DFT results

C12H8AgN5O3 (space group C2), at 4 GPa; rVV10; lowest optical phonon at the zone centre (negative if imaginary) 20.40 cm⁻¹
monoclinic lithium cadmium indium selenide (LiCdInSe3) (space group Cm, No. 8); r2SCAN; theoretical band gap 1.5 eV
trigonal Mn-Fe-Pt compound Mn2FePt9 (space group P-3m1, No. 164); MS-B86bl (remark: doubtful: it includes the strain energy of another functional's geometry); energy of formation -0.4 eV/atom
tetragonal Mn-Al-Ga compound Mn2AlGa (space group P4/mmm, No. 123); PBEsol+DMFT; largest lasting moment of a d shell in the paramagnet 1.979 μB; largest instantaneous moment of a d shell 2.598 μB
trigonal CGe5Sn6 (space group P3m1, No. 156); vdW-DF-cx; density of states within about 0.4 eV of the Fermi level 0.228 states/eV per atom
LaCdIn2Al4 (space group P4/mmm), +3% uniaxial strain along [110]; r2SCAN; density of states within about 0.2 eV of the Fermi level 0.344 states/eV per atom; energy relative to the unstrained cell 2.314 meV/atom; uniaxial stress, positive in tension 0.980 GPa
tetragonal scandium iron aluminum carbide (Sc2FeAlC) (space group P4/mmm, No. 123), under an applied pressure of 3 GPa; HSE06; volume 15 Å³/atom
cubic barium calcium uranium oxide (Ba2CaUO6) (space group Fm-3m, No. 225); MACE-MPA-0 (machine-learned potential); energy of formation -3.3 eV/atom; vs observed: Ba2CaUO6 (perovskite type): formation enthalpy -3295.8 kJ/mol (298.15 K, solution calorimetry)
orthorhombic Mg2Se3Sn5Te4 (space group Imm2, No. 44); PBEsol; volume 28 Å³/atom
Au8In2Bi (space group P-1); HSE06; density of states within about 0.4 eV of the Fermi level 0.250 states/eV per atom
InAl2As3 (space group Imm2), +1% uniaxial strain along [001]; PBEsol; hole mass (harmonic mean over directions) 0.167 m_e; energy relative to the unstrained cell 0.478 meV/atom; uniaxial stress, positive in tension 0.639 GPa
tetragonal manganese platinum silicide (MnPt7Si2) (space group I4/mmm, No. 139), -1% strain applied along the [001] axis; PBEsol; lattice constant a 3.943 Å; lattice constant c 19.26 Å; density 16.38 g/cm³; mean distance to the nearest neighbour 2.498 Å; shortest distance from Mn to its first shell of neighbours 2.771 Å; longest distance from Mn to its first shell of neighbours 2.788 Å
Ca2Ir4ZnSi3 (space group P-4m2); vdW-DF3-opt2; density of states within about 0.2 eV of the Fermi level 0.318 states/eV per atom
monoclinic hafnium zirconium titanium silicide (Hf2ZrTiSi4) (space group Pm, No. 6), -3% strain applied along the [100] axis; BLYP; density of states within about 0.2 eV of the Fermi level 0.256 states/eV per atom
tetragonal BePb4S4Te (space group I4/m, No. 87); PBEsol; mean electron mass 0.25 m_e
trigonal Hf-Ni-Cu-Al compound Hf2Ni3CuAl2 (space group P3m1, No. 156), under an applied pressure of 9 GPa; PBEsol; volume 14 Å³/atom